trigonal GaAl2N3 (P3m1, #156) (-1% (0001) biaxial strain) was studied in r²SCAN, where its energy relative to the unstrained structure equals 3.679 meV/atom and its half-trace of the in-plane stress tensor (compression negative) equals -5.234 GPa.
tetragonal AlB2N3 (I-4m2, #119) (+0.5% (001) biaxial strain) was studied in GGA-PBEsol, where its energy relative to the unstrained structure equals 0.624 meV/atom and its half-trace of the in-plane stress tensor (compression negative) equals 3.007 GPa.
monoclinic MgZnPb2Br8 (C2/m, #12) (-1.5% uniaxial strain parallel to [010]) was studied in rVV10, where its energy relative to the unstrained structure equals 0.764 meV/atom and its applied uniaxial stress (σ > 0 for tension) equals -0.535 GPa.
Cu4SnGeS6 (Cm) (+3% biaxial strain in the (100) plane, other dimensions held) was studied in r²SCAN, where its energy relative to the unstrained structure equals 18.58 meV/atom and its half-trace of the in-plane stress tensor (compression negative) equals 4.818 GPa.
Within r²SCAN, CuIn3Sb2Te2 (P-4m2) (-2% uniaxial strain along [100]) is found to have an energy relative to the unstrained structure of 2.535 meV/atom and an applied uniaxial stress (σ > 0 for tension) of -1.245 GPa.
orthorhombic Hf3PbO8 (Immm, #71) (-3% (001) biaxial strain) was studied in rev-vdW-DF2, where its energy relative to the unstrained structure equals 39.10 meV/atom and its half-trace of the in-plane stress tensor (compression negative) equals -17.36 GPa.
orthorhombic sodium metaborate (NaBO2) (Cmc2_1, #36) (+3% [010] uniaxial strain, lateral dimensions fixed) was studied in GGA-PBEsol, where its energy relative to the unstrained structure equals 3.676 meV/atom and its applied uniaxial stress (σ > 0 for tension) equals 2.919 GPa.
Within DFT-LDA, Cu3Au-type Pd3Sn (-0.75% (111) biaxial strain) is found to have an energy relative to the unstrained structure of 1.794 meV/atom and a half-trace of the in-plane stress tensor (compression negative) of -2.589 GPa.
rhombohedral Hg4ZnSe2Te3 (R3m, #160) (-1% (11-20) biaxial strain) was studied in rev-vdW-DF2, where its energy relative to the unstrained structure equals 1.069 meV/atom and its half-trace of the in-plane stress tensor (compression negative) equals -0.575 GPa.
Within GGA-PBEsol, monoclinic AlB3P4 (Cm, #8) (+1.6% (010) biaxial strain) is found to have an energy relative to the unstrained structure of 7.237 meV/atom and a half-trace of the in-plane stress tensor (compression negative) of 5.248 GPa.
Within PET-OMat-S (machine-learned potential), orthorhombic Cd5Hg2S6Se (Imm2, #44) (-2% uniaxial strain parallel to [100]) is found to have an energy relative to the unstrained structure of 1.581 meV/atom and an applied uniaxial stress (σ > 0 for tension) of -0.955 GPa.
zinc blende Si0.5Ge0.5 (+1% (111) biaxial strain) was studied in SevenNet-l3i5 (machine-learned potential), where its energy relative to the unstrained structure equals 2.066 meV/atom and its half-trace of the in-plane stress tensor (compression negative) equals 1.493 GPa.
Within GGA-PBEsol, tetragonal Ca4AsSbO (I4mm, #107) (+0.8% (100) biaxial strain) is found to have an energy relative to the unstrained structure of 0.956 meV/atom and a half-trace of the in-plane stress tensor (compression negative) of 0.886 GPa.
Within MACE-MPA-0 (machine-learned potential), triclinic CuAgIn2Se2Te2 (P1, #1) (+0.75% shear, axes [010] and [100]) is found to have an energy relative to the unstrained structure of 0.114 meV/atom and a stress in shear of 0.163 GPa.
Within r²SCAN, orthorhombic InAl2P3 (Imm2, #44) (-1.2% (001) biaxial strain) is found to have an energy relative to the unstrained structure of 2.532 meV/atom and a half-trace of the in-plane stress tensor (compression negative) of -1.541 GPa.
β-trisilicon tetranitride (+1.12% shear, axes [0001] and [11-20]) was studied in GGA-PBEsol, where its energy relative to the unstrained structure equals 0.396 meV/atom and its stress in shear equals 1.082 GPa.
Within GGA-PBEsol, Ga3AlP4 (P-4m2) (+1.5% biaxial strain in the (001) plane, other dimensions held) is found to have an energy relative to the unstrained structure of 4.877 meV/atom and a half-trace of the in-plane stress tensor (compression negative) of 2.749 GPa.
Within PBEsol+D3(BJ), cubic cadmium(II) telluride (+2% uniaxial strain parallel to [001]) is found to have an energy relative to the unstrained structure of 0.757 meV/atom and an applied uniaxial stress (σ > 0 for tension) of 0.470 GPa.
Within GGA-PBEsol, InAl4P5 (R3m) (-0.5% biaxial strain in the (0001) plane) is found to have an energy relative to the unstrained structure of 0.605 meV/atom and a half-trace of the in-plane stress tensor (compression negative) of -0.886 GPa.
cubic ordered Ba0.25Sr0.75O (Pm-3m, #221) (-2% (001) biaxial strain) was studied in GGA-PBEsol, where its energy relative to the unstrained structure equals 9.572 meV/atom and its half-trace of the in-plane stress tensor (compression negative) equals -4.319 GPa.
Within bond-order (force field), wurtzite zinc telluride (biaxially strained by +3% in the (11-20) plane, cell otherwise fixed) is found to have an energy relative to the unstrained structure of 17.80 meV/atom and a half-trace of the in-plane stress tensor (compression negative) of 3.128 GPa.
HfPtSi (F-43m) (+2% uniaxial strain along [001], other dimensions held) was studied in GGA-PBEsol, where its energy relative to the unstrained structure equals 4.835 meV/atom and its applied uniaxial stress (σ > 0 for tension) equals 4.637 GPa.
Within r²SCAN, monoclinic Al4GeO8 (C2/m, #12) (-1% uniaxial strain parallel to [100]) is found to have an energy relative to the unstrained structure of 0.561 meV/atom and an applied uniaxial stress (σ > 0 for tension) of -1.773 GPa.
Within SevenNet-l3i5 (machine-learned potential), Ga4AlP2As3 (R3m) (+3% biaxial strain in the (0001) plane) is found to have an energy relative to the unstrained structure of 17.29 meV/atom and a half-trace of the in-plane stress tensor (compression negative) of 3.953 GPa.
orthorhombic perovskite potassium niobium oxide (+3.38% shear, axes [001] and [100]) was studied in r2SCAN+D3(BJ)-ATM, where its energy relative to the unstrained structure equals 3.869 meV/atom and its stress in shear equals 2.957 GPa.
rhombohedral Mg2Hg2S3Se (R3m, #160) (-1% (11-20) biaxial strain) was studied in GGA-PBEsol, where its energy relative to the unstrained structure equals 1.216 meV/atom and its half-trace of the in-plane stress tensor (compression negative) equals -0.783 GPa.
tetragonal LiHg2BSe4 (I-4, #82) (+1.5% (001) biaxial strain) was studied in GGA-PBEsol, where its energy relative to the unstrained structure equals 1.959 meV/atom and its half-trace of the in-plane stress tensor (compression negative) equals 0.908 GPa.
rhombohedral In4GaP3Sb2 (R3m, #160) (+1.6% (11-20) biaxial strain) was studied in r2SCAN+D4, where its energy relative to the unstrained structure equals 4.777 meV/atom and its half-trace of the in-plane stress tensor (compression negative) equals 1.760 GPa.
Within r2SCAN+rVV10, hexagonal Cu3Sn (P6_3/mmc, #194) (+1.5% shear, axes [1-100] and [11-20]) is found to have an energy relative to the unstrained structure of 0.153 meV/atom and a stress in shear of 0.301 GPa.
2H-gallium(III) phosphide (-1.5% (11-20) biaxial strain) was studied in GFN1-xTB (tight binding), where its energy relative to the unstrained structure equals 4.569 meV/atom and its half-trace of the in-plane stress tensor (compression negative) equals -2.205 GPa.
Within r2SCAN+SOC, tetragonal tantalum monoarsenide (TaAs) (I4_1md, #109) (+1% uniaxial strain parallel to [001]) is found to have an energy relative to the unstrained structure of 1.003 meV/atom and an applied uniaxial stress (σ > 0 for tension) of 1.875 GPa.
Within r2SCAN+rVV10, AlB3N4 (Cm) (+1.6% uniaxial strain along [100]) is found to have an energy relative to the unstrained structure of 1.179 meV/atom and an applied uniaxial stress (σ > 0 for tension) of 3.200 GPa.